DFT-PBE predicts that ZrTa₂TiSi₄ (Pmm2, no. 25) has a cell volume per atom of 16.1 Å³ per atom.

SevenNet-0 (machine-learned potential) predicts that ScAg₂ (P6/mmm, no. 191) (under 3 GPa pressure) has a cell volume per atom of 19.1 Å³ per atom.